{"formula": "AuHf2", "sg": "I4/mmm", "case": "neutral vacant Au site (VAu), under -0.75% of biaxial strain in the (001) plane, 27-atom cell, Hf-rich", "xc": "PET-OMAD-S (machine-learned potential)", "formation energy [eV]": 0.74}
{"formula": "TiZrHf2O8", "sg": "Pm", "case": "neutral vacant O site (VO) (next to 2 Hf and 1 Zr), 24-atom cell, from the pure elements", "xc": "PBE", "formation energy [eV]": 5.90}
{"formula": "AlScY2N4", "sg": "P2/m", "case": "neutral vacant N site (VN) (next to 1 Al, 2 Sc and 3 Y), 32-atom cell, from the pure elements", "xc": "PBEsol", "formation energy [eV]": 3.39}
{"formula": "cesium iodate", "sg": "R3m", "case": "neutral native O interstitial (O_i), 35-atom cell, from the pure elements", "xc": "MACE-MPA-0 (machine-learned potential)", "formation energy [eV]": 1.16}